Calculated properties

| Formula | Symmetry | System | Theory | Remark | Mean electron mass [m_e] |
|---|---|---|---|---|---|
| GaCuAsCl | #24 | (100) in-plane biaxial strain of -1.6% | GGA-PBE | doubtful: the gap is so narrow that the bands may be inverted | 0.09 |